Simulation summary

DFT (LDA) run on In3GaP2Sb2 [R3m], Zn substituting for Ga, 1 in 4 finished: density of states within about 0.4 eV of the Fermi level = 0.130 states/eV per atom
DFT-HSE06 run on SnGe3 [C2], neutral Ge vacancy (site 3 of 5), 36-atom cell finished: density of states within about 0.4 eV of the Fermi level = 0.157 states/eV per atom
DFT-PBEsol run on V3WMn4 [Pmmm, orthorhombic], neutral Mn-on-vanadium antisite (Mn_{V}) (14-fold site), 32-atom supercell, elemental reference states finished: formation energy = 0.8 eV
DFT-HSE06 run on GeSi4(001) slab [I41/amd, tetragonal], hydrogen-terminated film, 13.7 Å thick finished: computed band gap = 1.5 eV [measured: Si0.8Ge0.2 (alloy, amorphous): optical gap = 1.62 eV (film, hydrogenated (a-Si1-xGex:H), glow discharge)]